First-principles data

With DFT-LDA, we obtain for polar orthorhombic (Pca21) ZrO2 with Y on 9.38% of the cation sites and V on 9.38% of the cation sites (stress-free, one quasi-random Zr26Y3V3O64 cell, uniform polarization reversal through the tetragonal structure) (remark: not checked against measurements; the polar phase is strongly distorted) a switching barrier of 18.8 meV per formula unit, an energy of the reversed state relative to the start, with the dopants left in place of 11.4 meV per formula unit and a spontaneous polarization (half the charge switched along c) of 44.0 μC/cm².
Calculations on polar orthorhombic (Pca21) ZrO2 with uncompensated vacancies on 1.56% of the O sites ((111) film at 0% biaxial strain, Zr32O63 cell, uniform polarization reversal through the tetragonal structure) with r2SCAN+rVV10 (remark: not checked against measurements) yield a switching barrier of 41.5 meV per formula unit, an energy of the reversed state relative to the start, with the dopants left in place of 0.1 meV per formula unit, a spontaneous polarization (half the charge switched along c) of 54.6 μC/cm² and a spontaneous polarization (normal to the film) of 31.9 μC/cm².
Calculations on polar orthorhombic (Pca21) Hf0.25Zr0.75O2 with Ti on 6.25% of the cation sites (stress-free, one quasi-random Zr23Hf7Ti2O64 cell, uniform polarization reversal with oxygen crossing the cation planes, through Pbcm) with HSE06 on r2SCAN+rVV10 geometries (remark: not checked against measurements) yield a switching barrier of 157.8 meV per formula unit.
With DFT (PBEsol), we obtain for Mg- and W-codoped o-ZrO2 (Pca2₁), Mg at 3.12% and W at 3.12% of the cation sublattice (stress-free, one quasi-random Zr30MgWO64 cell, uniform polarization reversal with oxygen crossing the cation planes, through Pbcm) (remark: not checked against measurements) a switching barrier of 133.5 meV per formula unit, an energy of the reversed state relative to the start, with the dopants left in place of -0.9 meV per formula unit and a spontaneous polarization (half the charge switched along c) of 67.7 μC/cm².
Calculations on polar o-HfO2 (Pca21) with 12.5% Y on the cation sublattice in adjacent-site clusters and 3.12% compensating vacancies on the O sublattice (stress-free, Hf28Y4O62 cell, lowest unconstrained path found for polarization reversal in 32 formula units) with DFT (PBEsol) (remark: not checked against measurements) yield a switching barrier of 23.7 meV per formula unit.
Calculations on In-doped wurtzite Zn0.67Mg0.33O with In on 4.17% of cation sites and charge-compensating vacancies on 2.08% of cation sites (stress-free, one quasi-random Zn29Mg16In2O48 cell, lowest unconstrained path found for polarization reversal in 48 formula units) with r2SCAN meta-GGA (remark: not checked against measurements) yield a switching barrier of 31.7 meV per formula unit.
With HSE06 on r2SCAN+rVV10 geometries, we obtain for Ba-doped polar orthorhombic Hf0.5Zr0.5O2 (Pca2₁) with Ba on 6.25% of cation sites and charge-compensating vacancies on 3.12% of O sites ((111) film at -2% biaxial strain, one quasi-random Hf15Zr15Ba2O62 cell, lowest unconstrained path found for polarization reversal in 32 formula units) (remark: not checked against measurements; the path passes a structure below both polar states) a switching barrier of 14.9 meV per formula unit.
Calculations on wurtzite GaN with Be on 8.33% of the cation sites and Zr on 8.33% of the cation sites (stress-free, one quasi-random Ga40Be4Zr4N48 cell, lowest unconstrained path found for polarization reversal in 48 formula units) with HSE06 on r2SCAN+rVV10 geometries (remark: not checked against measurements) yield a switching barrier of 93.6 meV per formula unit.
Calculations on Lu-doped polar orthorhombic Hf0.5Zr0.5O2 (Pca2₁) with Lu on 6.25% of cation sites and charge-compensating vacancies on 1.56% of O sites ((111) film at 0% biaxial strain, one quasi-random Hf15Zr15Lu2O63 cell, uniform polarization reversal with the polar and spacer layers swapping roles) with HSE06 on r2SCAN+rVV10 geometries (remark: not checked against measurements) yield a switching barrier of 48.0 meV per formula unit.
Calculations on Gd-doped polar orthorhombic Hf0.25Zr0.75O2 (Pca2₁) with Gd on 6.25% of cation sites and charge-compensating vacancies on 1.56% of O sites (stress-free, one quasi-random Zr23Hf7Gd2O63 cell, uniform polarization reversal with the polar and spacer layers swapping roles) with DFT (PBEsol) (remark: not checked against measurements) yield a switching barrier of 36.9 meV per formula unit, an energy of the reversed state relative to the start, with the dopants left in place of 17.1 meV per formula unit and a spontaneous polarization (half the charge switched along c) of 48.4 μC/cm².
Calculations on Sr-doped polar orthorhombic Hf0.5Zr0.5O2 (Pca2₁) with Sr on 3.12% of cation sites and charge-compensating vacancies on 1.56% of O sites ((001) film at +3% biaxial strain, one quasi-random Zr16Hf15SrO63 cell, uniform polarization reversal with the polar and spacer layers swapping roles) with r2SCAN+rVV10 (remark: not checked against measurements; the path passes a structure below both polar states) yield a switching barrier of 8.5 meV per formula unit.
With DFT-LDA, we obtain for wurtzite AlN with Sr on 4.17% of the cation sites and Ge on 4.17% of the cation sites (stress-free, one quasi-random Al44Sr2Ge2N48 cell, lowest unconstrained path found for polarization reversal in 48 formula units) (remark: not checked against measurements) a switching barrier of 88.6 meV per formula unit.
Calculations on polar orthorhombic (Pca21) HfO2 with Ce on 12.5% of the cation sites ((001) film at 0% biaxial strain, one quasi-random Hf28Ce4O64 cell, uniform polarization reversal through the tetragonal structure) with DFT (PBEsol) (remark: not checked against measurements) yield a switching barrier of 56.0 meV per formula unit, an energy of the reversed state relative to the start, with the dopants left in place of 3.4 meV per formula unit and a spontaneous polarization (half the charge switched along c) of 48.7 μC/cm².
With DFT-LDA, we obtain for Mg-doped wurtzite ZnS with Mg on 8.33% of cation sites (stress-free, one quasi-random Zn44Mg4S48 cell, uniform polarization reversal through the layered hexagonal structure) (remark: not checked against measurements) a switching barrier of 331.4 meV per formula unit and an energy of the reversed state relative to the start, with the dopants left in place of 0.0 meV per formula unit.
With r2SCAN+rVV10, we obtain for wurtzite AlN co-doped with 12.5% Mg and 12.5% Hf on the cation sublattice, with the dopants forming complete columns along the c axis (stress-free, Al36Mg6Hf6N48 cell, uniform polarization reversal through the layered hexagonal structure) (remark: not checked against measurements) a switching barrier of 144.1 meV per formula unit, an energy of the reversed state relative to the start, with the dopants left in place of 4.4 meV per formula unit and a spontaneous polarization (half the charge switched along c) of 115.5 μC/cm².
Calculations on wurtzite GaN co-doped with Ca (16.7% of cation sites) and Si (16.7% of cation sites) ((0001) film at 0% biaxial strain, one quasi-random Ga32Ca8Si8N48 cell, lowest unconstrained path found for polarization reversal in 48 formula units) with r2SCAN meta-GGA (remark: not checked against measurements) yield a switching barrier of 85.0 meV per formula unit.
Calculations on Sc-doped polar orthorhombic Hf0.5Zr0.5O2 (Pca2₁) with Sc on 12.5% of cation sites and charge-compensating vacancies on 3.12% of O sites ((111) film at 0% biaxial strain, one quasi-random Hf14Zr14Sc4O62 cell, uniform polarization reversal with oxygen crossing the cation planes, through Pbcm) with HSE06 on r2SCAN+rVV10 geometries (remark: not checked against measurements) yield a switching barrier of 200.9 meV per formula unit.
Calculations on polar orthorhombic (space group No. 29) Hf0.5Zr0.5O2 co-substituted with Al (6.25% of cation sites) and Gd (6.25% of cation sites) plus compensating O-site vacancies (3.12% of O sites) (stress-free, one quasi-random Hf14Zr14Al2Gd2O62 cell, lowest unconstrained path found for polarization reversal in 32 formula units) with r2SCAN meta-GGA (remark: not checked against measurements) yield a switching barrier of 50.8 meV per formula unit.
Calculations on La-doped polar orthorhombic Hf0.75Zr0.25O2 (Pca2₁) with La on 6.25% of cation sites and charge-compensating vacancies on 1.56% of O sites (stress-free, one quasi-random Hf23Zr7La2O63 cell, lowest unconstrained path found for polarization reversal in 32 formula units) with r2SCAN+rVV10 (remark: not checked against measurements) yield a switching barrier of 41.2 meV per formula unit.
With HSE06 on r2SCAN+rVV10 geometries, we obtain for Y- and P-codoped o-Hf0.5Zr0.5O2 (Pca2₁), Y at 6.25% and P at 6.25% of the cation sublattice (stress-free, one quasi-random Hf14Zr14Y2P2O64 cell, uniform polarization reversal with oxygen crossing the cation planes, through Pbcm) (remark: not checked against measurements) a switching barrier of 182.0 meV per formula unit.
Calculations on polar orthorhombic (Pca21) ZrO2 with Ba on 3.12% of the cation sites and Mo on 3.12% of the cation sites (stress-free, one quasi-random Zr30BaMoO64 cell, uniform polarization reversal through the tetragonal structure) with r2SCAN meta-GGA (remark: not checked against measurements) yield a switching barrier of 21.8 meV per formula unit, an energy of the reversed state relative to the start, with the dopants left in place of -13.2 meV per formula unit and a spontaneous polarization (half the charge switched along c) of 44.7 μC/cm².
Calculations on wurtzite AlN co-doped with Zn (8.33% of cation sites) and Hf (8.33% of cation sites) ((0001) film at -2% biaxial strain, one quasi-random Al40Zn4Hf4N48 cell, lowest unconstrained path found for polarization reversal in 48 formula units) with DFT (PBEsol) (remark: not checked against measurements) yield a switching barrier of 92.7 meV per formula unit.
Calculations on Er-doped polar orthorhombic Hf0.5Zr0.5O2 (Pca2₁) with Er on 6.25% of cation sites and charge-compensating vacancies on 1.56% of O sites ((111) film at -2% biaxial strain, one quasi-random Hf15Zr15Er2O63 cell, uniform polarization reversal with the polar and spacer layers swapping roles) with HSE06 on r2SCAN+rVV10 geometries (remark: not checked against measurements) yield a switching barrier of 39.8 meV per formula unit.
With r2SCAN+rVV10, we obtain for La-doped polar orthorhombic HfO2 (Pca2₁) with La on 12.5% of cation sites and charge-compensating vacancies on 3.12% of O sites ((001) film at -2% biaxial strain, one quasi-random Hf28La4O62 cell, uniform polarization reversal with oxygen crossing the cation planes, through Pbcm) (remark: not checked against measurements; the polar phase is strongly distorted) a switching barrier of 186.1 meV per formula unit, an energy of the reversed state relative to the start, with the dopants left in place of 76.0 meV per formula unit and a spontaneous polarization (half the charge switched along c) of 77.8 μC/cm².